{"compound": "Ir4RuY5", "space_group": "P4/mmm", "method": "r2SCAN", "lattice constant a [Å]": 3.425, "lattice constant c [Å]": 16.90, "density [g/cm³]": 11.01, "mean distance to the nearest neighbour [Å]": 2.944, "shortest distance between two atoms [Å]": 2.933}
{"compound": "AlPd2", "space_group": "Pnma", "method": "PBEsol", "lattice constant a [Å]": 5.382, "lattice constant b [Å]": 4.062, "lattice constant c [Å]": 7.762}
{"compound": "In3Pd2", "space_group": "P-3m1", "system": "Mo_In (11-fold site), 1 of 18 replaced", "method": "r2SCAN", "lattice constant a [Å]": 4.552, "lattice constant c [Å]": 5.539, "mean distance from the doped site to its 11 nearest neighbours [Å]": 2.966, "change in volume per atom [%]": -0.381}
{"compound": "La5Ru2", "space_group": "P-1", "system": "Ir_Ru, 1 of 8 replaced", "method": "r2SCAN", "lattice constant a [Å]": 6.854, "lattice constant b [Å]": 7.314, "lattice constant c [Å]": 9.106, "mean distance from the doped site to its 7 nearest neighbours [Å]": 3.029, "change in volume per atom [%]": 0.247}
{"compound": "AsBa3", "space_group": "R-3m", "method": "r2SCAN", "lattice constant a [Å]": 4.720, "lattice constant c [Å]": 36.44, "density [g/cm³]": 3.449, "mean distance to the nearest neighbour [Å]": 3.609, "shortest distance between two atoms [Å]": 3.239}
{"compound": "ZnTe", "space_group": "F-43m", "system": "Rh substituting for Zn, 1 in 16", "method": "r2SCAN", "lattice constant a [Å]": 6.111, "mean distance from the doped site to its 4 nearest neighbours [Å]": 2.642, "change in volume per atom [%]": -0.091}
{"compound": "CsCu4S3", "space_group": "P4/mmm", "system": "Cl substituting for S (8-fold site), 16.7% Cl", "method": "r2SCAN", "lattice constant a [Å]": 3.989, "lattice constant c [Å]": 9.947, "mean distance from the doped site to its 8 nearest neighbours [Å]": 2.757, "change in volume per atom [%]": 4.943}
{"compound": "BW2", "space_group": "I4/mcm", "system": "Se_B, 1 of 8 replaced", "method": "r2SCAN", "lattice constant a [Å]": 5.637, "lattice constant c [Å]": 4.786, "mean distance from the doped site to its 10 nearest neighbours [Å]": 2.535, "change in volume per atom [%]": 3.318}
{"compound": "CdCu2SnTe4", "space_group": "I-42m", "system": "Au_Cd, 1 of 4 replaced", "method": "r2SCAN", "lattice constant a [Å]": 6.211, "lattice constant c [Å]": 12.40, "mean distance from the doped site to its 4 nearest neighbours [Å]": 2.731, "change in volume per atom [%]": -1.165}
{"compound": "B20 AlPt", "space_group": "P213", "system": "Ge_Al, 1 of 16 replaced", "method": "r2SCAN", "lattice constant a [Å]": 4.884, "mean distance from the doped site to its 7 nearest neighbours [Å]": 2.617, "change in volume per atom [%]": 0.373}
{"compound": "CrIr5", "space_group": "P4/mmm", "method": "r2SCAN", "lattice constant a [Å]": 2.700, "lattice constant c [Å]": 11.33, "density [g/cm³]": 20.37, "mean distance to the nearest neighbour [Å]": 2.647, "shortest distance between two atoms [Å]": 2.595}
{"compound": "Al2CMo3", "space_group": "P4132", "system": "Ni_Al, 1 of 8 replaced", "method": "r2SCAN", "lattice constant a [Å]": 6.838, "mean distance from the doped site to its 12 nearest neighbours [Å]": 2.769, "change in volume per atom [%]": -0.838}
{"compound": "SSc2", "space_group": "P4/nmm", "method": "PBEsol", "lattice constant a [Å]": 3.605, "lattice constant c [Å]": 9.236, "density [g/cm³]": 3.375, "mean distance to the nearest neighbour [Å]": 2.512, "mean distance from S to its 6 nearest neighbours [Å]": 2.539}
{"compound": "B2O6PbRa", "space_group": "R-3", "method": "HSE06", "lattice constant a [Å]": 5.132, "lattice constant c [Å]": 18.58}
{"compound": "CsHgNaS2", "space_group": "Cmme", "system": "Li_Hg, 1 of 6 replaced", "method": "r2SCAN", "lattice constant a [Å]": 6.510, "lattice constant b [Å]": 14.85, "lattice constant c [Å]": 6.285, "mean distance from the doped site to its 2 nearest neighbours [Å]": 2.279, "change in volume per atom [%]": -1.120}
{"compound": "AgAlS2", "space_group": "P3m1", "system": "Pb_Al, 1 of 9 replaced", "method": "r2SCAN", "lattice constant a [Å]": 3.582, "lattice constant c [Å]": 6.829, "mean distance from the doped site to its 6 nearest neighbours [Å]": 2.723, "change in volume per atom [%]": 3.380}
{"compound": "Li2TlSbBr6", "space_group": "R-3", "system": "Te substituting for Br, 1 in 18", "method": "r2SCAN", "lattice constant a [Å]": 6.988, "lattice constant c [Å]": 23.83, "mean distance from the doped site to its 3 nearest neighbours [Å]": 3.118, "change in volume per atom [%]": 0.678}
{"compound": "Y2Sc5N7", "space_group": "Immm", "system": "Zr substituting for Y, 1 in 4", "method": "r2SCAN", "lattice constant a [Å]": 3.246, "lattice constant b [Å]": 4.604, "lattice constant c [Å]": 22.73, "mean distance from the doped site to its 6 nearest neighbours [Å]": 2.253, "change in volume per atom [%]": -1.778}
{"compound": "B6Fe5Ni", "space_group": "Amm2", "system": "P_B (site 1 of 4), 1 of 18 replaced", "method": "PBEsol", "lattice constant a [Å]": 9.293, "lattice constant b [Å]": 2.779, "lattice constant c [Å]": 7.281, "mean distance from the doped site to its 9 nearest neighbours [Å]": 2.146, "change in volume per atom [%]": 1.766}
{"compound": "LiNbO3-type MgO3Ti", "space_group": "R3c", "system": "Mo_Ti, 1 of 8 replaced", "method": "HSE06", "lattice constant a [Å]": 5.070, "lattice constant c [Å]": 13.75, "mean distance from the doped site to its 3 nearest neighbours [Å]": 1.975, "change in volume per atom [%]": 0.786}
{"compound": "Ca4In3Mg", "space_group": "R-3m", "system": "Sn_Mg, 1 of 4 replaced", "method": "r2SCAN", "lattice constant a [Å]": 5.448, "lattice constant c [Å]": 26.69, "mean distance from the doped site to its 14 nearest neighbours [Å]": 3.562, "change in volume per atom [%]": -0.524}
{"compound": "Se5TeY5", "space_group": "C2/m", "method": "r2SCAN", "lattice constant a [Å]": 12.98, "lattice constant b [Å]": 5.831, "lattice constant c [Å]": 8.240, "density [g/cm³]": 5.415, "mean distance to the nearest neighbour [Å]": 2.863, "β of the conventional cell [°]": 108.1}
{"compound": "Ti2Nb5Mo", "space_group": "I4/mmm", "system": "Ta substituting for Nb (8-fold site), 20% Ta", "method": "r2SCAN", "lattice constant a [Å]": 4.608, "lattice constant c [Å]": 13.15, "mean distance from the doped site to its 8 nearest neighbours [Å]": 2.797, "change in volume per atom [%]": 0.156}
{"compound": "MgMnSn", "space_group": "P4/nmm", "system": "As_Sn, 1 of 8 replaced", "method": "r2SCAN", "lattice constant a [Å]": 4.274, "lattice constant c [Å]": 6.827, "mean distance from the doped site to its 9 nearest neighbours [Å]": 2.850, "change in volume per atom [%]": -1.920}